First-principles data

## second intermediate in the aqueous cleavage of the B-O bond of B(OH)2-OSi(OH)3 (a cluster model of borosilicate glass) by HF, 1 further explicit water, etchant at 1 mol/L, associative path; at this point: adduct
B3LYP-D4/C-PCM results
B-O bond distance (bond to the leaving group): 1.437 Å
length of the new B-F bond: 1.413 Å
angle subtended at the central atom by the added group and the leaving group: 111 degrees

## transition state of the gas-phase ligand exchange Ir(hfac)(CO)2 + BH3 → IrH(CO)2 + BH2OC(CF3)(CHC(CF3)(O)), singlet path, step 2 of 2; hfac: hexafluoroacetylacetonate
ωB97X-D3(BJ) results
separation of the boron and oxygen atoms between which the reaction forms a bond: 1.51 Å
B–O Mayer BO (bond made in the reaction): 0.82